LDA gives a (010) surface slab of MgZrNi2 (roughly 10 angstroms thick, using the ordered phase's crystallographic axes, outermost magnesium atoms replaced by cadmium) an electron work function of 4.17 eV.
HSE06 gives a Sc3Zn2Ga(110) slab (P4/mmm) (film thickness 4.7 Å) an electron work function of 3.77 eV.
MS-PBEl gives a LaYAgCu(110) slab (F-43m) (film thickness 10.2 Å) a DOS within ~0.2 eV of EF of 0.937 states/eV per atom.
r2SCAN predicts that the (001) surface of B20 NiSi (P213) (6.7 Å film) has a DOS within ~0.2 eV of EF of 0.353 states/eV per atom.